Calculated properties

HSE06 + SOC predicts that a MgSTe (56.25% Te)/CdSSe (18.75% Se) heterostructure on InP(001) has a CBO (CdS0.8125Se0.1875 relative to MgS0.4375Te0.5625) of -1.477 eV, a VBO (MgS0.4375Te0.5625 relative to CdS0.8125Se0.1875) of 0.740 eV, a calculated energy gap of MgS0.4375Te0.5625 of 2.641 eV and a calculated energy gap of CdS0.8125Se0.1875 of 1.905 eV.